With RPBE, we obtain for a Si vacancy in pentatungsten trisilicide (W5Si3) in I4/mcm (remark: the same calculation in r2SCAN missed its lab check on diffusion in compounds; a lower path may exist) a migration barrier (in the basal plane) of 5.34 eV and an activation energy of diffusion, formation plus migration (in the basal plane, stoichiometric crystal at 300 °C) of 5.91 eV.